Compound & Symmetry & System & Theory & Remark & Result \\
\hline
tetragonal Pd5Ti3 & P4/mmm, No. 123 & (110) slab, 4.7 Å thin film & MEAM (force field) & - & surface energy 1.9 J/m2 \\
hexagonal WTa3N4 & P-6m2, No. 187 & bismuth substitutional on tantalum (site 2 of 2), substitution level 1/12 & PBEsol & - & substitution energy 6.6 eV \\
trigonal Al2GaPAs2 & P3m1, No. 156 & (11-20) slab, 5.9 Å thin film & r2SCAN & doubtful: it includes the strain energy of another functional's geometry & surface energy 0.9 J/m2 \\
orthorhombic ZrHf3O8 & Immm, No. 71 & (010) slab, 10.3 Å thin film & PBE & - & theoretical band gap 2.6 eV \\